the reaction Al(N(CH3)2)2(acac)* → Al(N(CH3)2)(acac)* + N(CH3)2* on Al/Ru-terminated RuAl(110), acac: acetylacetonate
functional: RPBE//rev-vdW-DF2
remark: the reactant is unbound in this method, so this means little
activation barrier relative to the adsorbed reactant: 0.88 eV